Simulation summary

Within DFT-r2SCAN, Ta$_4$B$_7$P in Cmmm, No. 65 (closely spaced dopants) is found to have a shortest P···P pair distance d$_{min}$ of 2.082 angstrom.
In$_3$Si$_3$PTe$_8$ in P1, No. 1 (closely spaced dopants) was studied in r2SCAN+D3(BJ), where its shortest P···P pair distance d$_{min}$ equals 3.815 angstrom.
Within DFT-r2SCAN, Sc$_7$Mg$_7$P$_2$Se$_{12}$ in P1, No. 1 (pair in the far arrangement) is found to have a shortest P···P pair distance d$_{min}$ of 5.022 angstrom.
Al$_4$Ti$_{12}$C$_7$P in Pm, No. 6 (closely spaced dopants) was studied in DFT-r2SCAN, where its shortest P···P pair distance d$_{min}$ equals 3.109 angstrom.
Within DFT-r2SCAN, Ti$_5$Zr$_3$PN$_7$ in P1, No. 1 (closely spaced dopants) is found to have a shortest P···P pair distance d$_{min}$ of 2.853 angstrom.
Within DFT-r2SCAN, Sn$_2$Sr$_4$PO$_7$ in Cm, No. 8 (intermediate pair) is found to have a shortest P···P pair distance d$_{min}$ of 2.206 angstrom.